{"formula": "Y3Se2", "sg": "R-3m", "xc": "r2SCAN meta-GGA", "unit-cell parameter a [Å]": 3.944, "c [Å]": 29.68}
{"formula": "Y2NiGe6", "sg": "Pm", "xc": "r2SCAN meta-GGA", "unit-cell parameter a [Å]": 3.968, "b [Å]": 4.054, "c [Å]": 10.88}
{"formula": "NaRuF6", "sg": "R-3", "case": "Fe substituting for Ru, 1 in 4", "xc": "DFT (PBEsol)", "remark": "doubtful", "unit-cell parameter a [Å]": 5.575, "c [Å]": 14.43}
{"formula": "ZrPt5Sb", "sg": "P4/mmm", "case": "Hf substituting for Zr, 1 in 4", "xc": "r2SCAN meta-GGA", "unit-cell parameter a [Å]": 4.019, "c [Å]": 7.667, "average distance from the dopant site to its 12 nearest neighbors [Å]": 2.830, "volumetric strain based on volume per atom [%]": -0.150}
{"formula": "2H-NbSe2", "case": "Cl-for-Se substitution, 1 of 16 replaced", "xc": "r²SCAN+D3(BJ)", "unit-cell parameter a [Å]": 3.448, "c [Å]": 12.94, "average distance from the dopant site to its 3 nearest neighbors [Å]": 2.609, "volumetric strain based on volume per atom [%]": -0.408}
{"formula": "Ba2TiRuO6", "sg": "Cmmm", "case": "La-for-Ba substitution, 1 of 6 replaced", "xc": "r2SCAN meta-GGA", "unit-cell parameter a [Å]": 7.971, "b [Å]": 7.971, "c [Å]": 3.991, "average distance from the dopant site to its 12 nearest neighbors [Å]": 2.741, "volumetric strain based on volume per atom [%]": -0.853}
{"formula": "Zr3CoNi2Al3", "sg": "P-62m", "xc": "r2SCAN meta-GGA", "unit-cell parameter a [Å]": 6.818, "c [Å]": 3.525, "calculated density [g cm⁻³]": 6.213, "⟨d_NN⟩ [Å]": 2.569, "mean separation ⟨d⟩ between zirconium and its 11 closest neighbors [Å]": 2.866}
{"formula": "CoSeS", "sg": "P213", "xc": "r2SCAN meta-GGA", "unit-cell parameter a [Å]": 5.629, "calculated density [g cm⁻³]": 6.331, "⟨d_NN⟩ [Å]": 2.325, "minimum distance between any two atoms [Å]": 2.297}